First-principles data

| crystal | symmetry | case | method | remark | result |
|---|---|---|---|---|---|
| PtNbGe(010) surface | Pnma | 7.9 Å thick | DFT-HSE06 | - | WF 4.43 eV |
| Cu19Pd | P4/mmm | - | MACE-MPA-0 (machine-learned potential) | - | Hill-averaged shear modulus GH 48.02 GPa; E_VRH 128.7 GPa; elastic modulus C11 165.6 GPa; elastic modulus C12 118.0 GPa; elastic modulus C13 119.3 GPa; elastic modulus C33 160.3 GPa |
| MgCdZn4S6 | R3 | neutral Cd vacancy, 48-atom cell, from the pure elements | DFT-HSE06 | doubtful: it includes the strain energy of another functional's geometry | formation energy 4.95 eV |
| NbTa2C3(10-10) surface | P-3m1 | 8.2 Å thick | MS1 | - | density of states within about 0.2 eV of the Fermi energy 0.321 states/eV per atom |
| Mn2GeI6 | P-31m | free-standing 2D crystal, 2-layer-thick film | r²SCAN+rVV10 | not the ground state | EA 3.50 eV |
| Pd2MgAs(001) surface | Cmcm | 3.6 Å thick | CHGNet 0.3.0 (machine-learned potential) | - | surface energy 0.81 J/m² |
| ZnNi3Si2 | P6/mmm | neutral Zn-on-Si antisite defect, vs. pure elements, 36 atoms/cell | DFT-HSE06 | doubtful: it includes the strain energy of another functional's geometry | formation energy 1.13 eV |
| half-Heusler TiRhSb | F-43m | (110) surface, 10.7 Å film | PET-MAD-S 1.6 (machine-learned potential) | - | surface energy 1.78 J/m² |
| Ni2SrBa3H8 | Amm2 | - | DFT (LDA) | - | calculated bandgap energy 0.54 eV |
| SnPt3Ca2 | R-3m | Fe dopant on a Pt site, 1/12 substitution | DFT-r2SCAN | - | density of states within about 0.4 eV of the Fermi energy 0.453 states/eV per atom; DOS spin polarization near EF -8.67 %; M_tot per cell 2.773 μB; largest atomic spin magnetic moment 2.987 μB |
| Pd2HfSi2 | I4/mmm | - | vdW-DF3-opt1 | doubtful: it includes the strain energy of another functional's geometry | ΔHf -0.69 eV per atom |
| YKTe2(10-10) surface | R-3m | 7.7 Å thick | DFT-r2SCAN | - | EA 3.89 eV |
| RhRuBaP2(100) surface | I-4m2 | 7.9 Å thick | DFT-r2SCAN | - | calculated bandgap energy 0.00 eV |
| Ni3Pd3Ge2Si | P31m | - | r²SCAN+rVV10 | - | density of states within about 0.4 eV of the Fermi energy 0.285 states/eV per atom |
| RhCsSe2(11-20) surface | P-3m1 | 5.8 Å thick | HISS | - | calculated smallest direct gap 0.283 eV |
| ZnBa | - | (110)-oriented slab, ≈11 Å thick, Ba → Zr substitution at the outermost Ba sites | DFT-PBEsol | - | density of states within about 0.2 eV of the Fermi energy 1.159 states/eV per atom |
| Ru6Ti5As | - | (001)-oriented slab, ~13 Å thick, indexed on the ordered crystal's axes, outermost Ti replaced by Hf | SG4 | - | density of states within about 0.2 eV of the Fermi energy 0.575 states/eV per atom |
| AlGaTa4C2 | P-6m2 | - | DFT-PBEsol | - | lowest Γ-point phonon frequency excluding acoustic modes (imaginary reported as negative) 63.55 1/cm |
| Zr3Se | I-4 | - | PET-OMat-S (machine-learned potential) | - | B0 108 GPa |
| Ba2CaIn2Sb4 | C2/m | (010) surface, 7.7 Å film | DFT-HSE06 | - | calculated bandgap energy 0.00 eV |
| 1T-TaS2 | P-3m1 | Y substituting for Ta, 1 in 9 | r²SCAN+rVV10 | - | a-axis lattice constant 3.440 Å; unit cell dimension c 5.929 Å; average nearest-neighbor distance at the 6-coordinate dopant site 2.639 Å; change in average atomic volume 4.085 % |
| magnesium orthovanadate | R-3m | Sn dopant on a vanadium site, 1/4 substitution | TASK | - | M_tot per cell 1 μB; largest atomic spin magnetic moment 0.275 μB |
| SnGeSi6 | P3m1 | Ga dopant on a Ge site, 1/4 substitution | DFT-r2SCAN | - | substitution energy E_sub 0.22 eV |
| TiNb2Mo3 | Amm2 | (010) surface, 9.1 Å film | DFT-PBEsol | - | surface energy 2.61 J/m² |
| ZrMn6GaGe5 | P-6m2 | Al substituting for Ge (site 4 of 4), 1 in 15 | DFT-r2SCAN | - | density of states within about 0.4 eV of the Fermi energy 0.470 states/eV per atom; DOS spin polarization near EF -22.06 %; M_tot per cell 39.36 μB; largest atomic spin magnetic moment 2.571 μB |
| MoTa4Se10 | Cm | Nb dopant on a Ta site (site 3 of 4), 1/12 substitution | PET-OMAD-S (machine-learned potential) | doubtful: it includes the strain energy of another functional's geometry | substitution energy E_sub -0.16 eV |
| Sr3Gd4O9 | R3 | neutral Sr vacancy (site 1 of 3), 32-atom cell, from the pure elements | DFT-PBEsol | - | formation energy 7.32 eV |
| fcc iridium | - | substitutional Re dopant, x_Re = 6.25% | DFT-PBEsol | - | density of states within about 0.4 eV of the Fermi energy 0.905 states/eV per atom |
| Mg2GeSi2O8(001) surface | C2/m | 7.6 Å thick | MACE-MPA-0 (machine-learned potential) | - | surface energy 1.24 J/m² |
| In3GaAl4N8 | Cm | neutral Al-on-In antisite (site 3 of 3), 32-atom cell | DFT-r2SCAN | - | mean outward displacement of first-shell atoms from the defect site -0.190 Å; maximum atomic displacement in the host lattice 0.215 Å |
| W2PtAl3 | R-3m | - | vdW-DF3-opt2 | - | volume 14.7 Å³/atom |
| In9Y2Ca | P4/mmm | Mg dopant on an In site (site 1 of 4), 1/18 substitution | DFT-PBEsol | - | substitution energy E_sub 0.02 eV |